CaFe2PSi in I4mm; vdW-DF-cx; electronic density of states near the Fermi level (within about 0.2 eV) 0.858 states/eV per atom
CuHfNbTa in F-43m; LDA; electronic density of states near the Fermi level (within about 0.2 eV) 0.783 states/eV per atom; mean magnitude of the group velocity on the Fermi surface 3.909 10⁵ m/s
Pt2ScY in Amm2; r²SCAN; electronic density of states near the Fermi level (within about 0.2 eV) 0.697 states/eV per atom; mean magnitude of the group velocity on the Fermi surface 4.307 10⁵ m/s; direction-averaged ωp 4.599 eV; bulk resistivity × MFP, directional mean 12.23 10⁻¹⁶ Ω m²
Al2Rh in C2/m; LDA; electronic density of states near the Fermi level (within about 0.2 eV) 0.443 states/eV per atom